Simulation summary

Calculations on the V_Si–Sb_Si center in diamond cubic elemental silicon in Fd-3m (charge 0, spin 1/2, about Cs symmetry, nucleus: Si with 3 Si at 2.34 to 2.35 Å, with the most spin) with hybrid DFT (HSE06) (remark: the ground state is unsure) yield a Voronoi atomic spin population ρ of 0.522 electrons, a s contribution to the site's PAW-sphere spin magnetisation of 0.037 electrons, a p-projected spin magnetization within the atom's PAW sphere of 0.174 electrons and a d-orbital spin population in the atom's PAW sphere of -0.001 electrons.